Calculated properties

With HSE06, we obtain for the Ga–Ta complex (Ga_Zr–Ta_Zr) in monoclinic zirconium oxide (charge -1, spin 1/2, about C1 symmetry, nucleus: Zr with 7 O at 2.04 to 2.28 Å, 3.42 Å from the atom with the most spin) (remark: hardly checked against measurements for such a metal; the isotropic part lacks core polarization) an axial ⁹¹Zr hyperfine coupling b (A∥ = a + 2b) of 0.59 MHz.
Calculations on an O vacancy in zircon (ZrSiO4) (charge +1, spin 1/2, about Cs symmetry, nucleus: Zr with 7 O at 2.03 to 2.27 Å, 3.78 Å from the atom with the most spin) with HSE06 (remark: this charge is never the stable one; the isotropic part lacks core polarization) yield an axial ⁹¹Zr hyperfine coupling b (A∥ = a + 2b) of -4.07 MHz.
With r2SCAN on HSE06 geometries, we obtain for Zr replacing Al in wurtzite aluminum nitride [P63mc] (charge 0, spin 1/2, about Cs symmetry, nucleus: Zr with 5 N at 2.06 to 2.74 Å, part of the defect and with the most spin) (remark: hardly checked against measurements for such a metal; the orbital term is left out, and may be large; the isotropic part lacks core polarization; in a test radical the isotropic part was over 25% off the all-electron value) an axial ⁹¹Zr hyperfine coupling b (A∥ = a + 2b) of 16.6 MHz.
With DD-PBE0 on HSE06 geometries, we obtain for the Ta–vacancy complex (Ta_Hf–V_O) in ordered Hf0.5Zr0.5O2 [Pc] (polar orthorhombic phase, Hf and Zr in alternate (001) planes, charge -2, spin 1/2, on the O site with 1 Hf and 2 Zr at a mean 2.11 Å, about C1 symmetry, nucleus: Zr with 6 O at 2.16 to 2.46 Å and 1 Ta at 2.83 Å, 2.83 Å from the atom with the most spin) (remark: hardly checked against measurements for such a metal; the isotropic part lacks core polarization) an axial ⁹¹Zr hyperfine coupling b (A∥ = a + 2b) of 4.04 MHz.
With HSE06, we obtain for the Zr–Zr complex (Zr_Hf–Zr_Hf) in monoclinic hafnium dioxide (charge -1, spin 1/2, about C1 symmetry, nucleus: Zr with 7 O at 2.10 to 2.27 Å, part of the defect, 3.29 Å from the atom with the most spin) (remark: hardly checked against measurements for such a metal; the orbital term is left out, and may be large; the isotropic part lacks core polarization) an axial ⁹¹Zr hyperfine coupling b (A∥ = a + 2b) of -9.57 MHz.